1. silicon (Si), migration of the Cr interstitial, 1+ charge state, unpaired electrons: 5: HSE06 hybrid DFT migration barrier in all three dimensions 0.75 eV
2. ordered ferroelectric Hf0.5Zr0.5O2, migration of the Ar interstitial, neutral charge state: r2SCAN meta-GGA (remark: r2SCAN's barrier changed by -0.35 eV from the smaller supercell to the larger, so it may not be converged in the cell's size; this method missed its lab check) [0 0 1] migration barrier 1.50 eV
3. polar orthorhombic hafnia, migration of the C interstitial, 2- charge state: HSE06 hybrid DFT [0 0 1] migration barrier 1.23 eV
4. LaAlO3 (space group R-3c), Ag migration by the interstitial mechanism, rhombohedral, charge +1: r2SCAN meta-GGA energy barrier for three-dimensional migration 1.25 eV